Q: What does GGA-PBEsol give for the point defect Y<sub>In</sub> in cubic InAs [F-43m] (neutral)?
A: The distance from Y to As (the 4 nearest As) is 2.75 Å.